Computed values

Ni₉ZnBi₂ (P4/mmm, #123)
functional: r2SCAN-L
ΔEf: 0.08 eV/atom

ordered Ga₂S₀.₅Se₂.₅ (C2/m, #12)
functional: r2SCAN-L
remark: doubtful: it includes the strain energy of another functional's geometry
ΔEf: -0.43 eV/atom

VRu₄Ge₃ (I4/mmm, #139)
functional: PBEsol
ΔEf: -0.30 eV/atom

MgAu₂SnS₄ (I4̄2m, #121)
functional: HSE06
remark: doubtful: it includes the strain energy of another functional's geometry
ΔEf: -0.45 eV/atom

Ag₂InGaS₄ (I4̄2m, #121)
functional: WC
remark: doubtful: it includes the strain energy of another functional's geometry
ΔEf: -0.45 eV/atom

Pt₄Se (P4̄2₁c, #114)
functional: PBEsol
ΔEf: 0.14 eV/atom

GeSnSeTe (P6₃mc, #186)
functional: HSE06
remark: doubtful: it includes the strain energy of another functional's geometry
ΔEf: -0.10 eV/atom

Mg₂CdTe₃ (I4/mmm, #139)
functional: HSE06
ΔEf: -0.77 eV/atom

MgVIr₄Ga₂ (P4/mmm, #123)
functional: BEEF-vdW
ΔEf: -0.45 eV/atom

Sb₆AlN₃As₄ (R3m, #160)
functional: HSE06
remark: doubtful: it includes the strain energy of another functional's geometry
ΔEf: 0.35 eV/atom

Ag₂TiCl₆ (R3̄, #148)
functional: PET-MAD-S 1.6+D3(BJ) (machine-learned potential)
ΔEf: -1.32 eV/atom

Sc₂Ti₂CrAl₃ (I4̄m2, #119)
functional: r2SCAN
ΔEf: -0.27 eV/atom

Ag2CdSiSeTe3 (Aem2), Cm order with 42% unlike pairs
functional: r2SCAN
ΔEf: -0.27 eV/atom

C15 PuNi₂ (Fd3̄m, #227)
functional: PBEsol
ΔEf: -0.41 eV/atom

Pt₂TiTeSe₅ (Cm, #8)
functional: PBEsol
ΔEf: -0.56 eV/atom

Cd₂GeSe₄ (I4̄2m, #121)
functional: LAK
remark: doubtful: it includes the strain energy of another functional's geometry
ΔEf: -0.59 eV/atom

Nb₃TiN₃ (Immm, #71)
functional: PBEsol
ΔEf: -1.32 eV/atom

Pb₅HgS₄Se₂ (P6̄m2, #187)
functional: r2SCAN
ΔEf: -0.46 eV/atom

HfTa₂VC₃ (R3m, #160)
functional: optB88-vdW
remark: doubtful: it includes the strain energy of another functional's geometry
ΔEf: -0.68 eV/atom

PbCd₂Te₃ (C2/c, #15)
functional: HSE06
remark: doubtful: it includes the strain energy of another functional's geometry
ΔEf: -0.41 eV/atom

MgHg₃Se₃Te (Amm2, #38)
functional: BLYP
ΔEf: -0.58 eV/atom

CdB2O4 (I4/m)
functional: HSE06
ΔEf: -2.06 eV/atom

LaPdAl₅ (P4/mmm, #123)
functional: PBEsol
ΔEf: -0.48 eV/atom

TiRh (P4/mmm)
functional: BLYP
ΔEf: -0.76 eV/atom
measured: TiRh (phase not stated): formation enthalpy = -143 kJ/mol, or -0.741 eV/atom (calorimetry at 1400 K, high-temperature mixing calorimetry)

Hf₃Mn₂Pd (P4/mmm, #123)
functional: RPA@r2SCAN
ΔEf: -0.37 eV/atom

CaMgO₄ (R3̄, #148), P1̄-type order, 50% pairs of dissimilar atoms
functional: LAK
remark: doubtful: it includes the strain energy of another functional's geometry
ΔEf: -2.03 eV/atom

MgCdZn2O4 (R3m)
functional: PBEsol
ΔEf: -1.64 eV/atom

BeMg3S4 (P-43m)
functional: PBEsol
ΔEf: -1.28 eV/atom

YSc2As3 (I4/mmm)
functional: PBEsol
ΔEf: -1.44 eV/atom

YSn₃N₄ (P6₃/mmc, #194)
functional: r2SCAN+SOC
ΔEf: -0.12 eV/atom

Hf₅Zn₂Al (I4/mmm, #139)
functional: r2SCAN
ΔEf: -0.22 eV/atom

In₂Ga₅P₆Sb (R3m, #160)
functional: PET-OMat-S (machine-learned potential)
ΔEf: -0.28 eV/atom